tetragonal Ba2CdTeS6 (I4/m), at 1.5 GPa; DFT-LDA; volume 25 A^3/atom
hexagonal Na2Sr2CS (P-6), +3% [0001] uniaxial strain; GGA-PBEsol; elastic strain energy 3.751 meV per atom; uniaxial stress σ (positive in tension) 1.871 GPa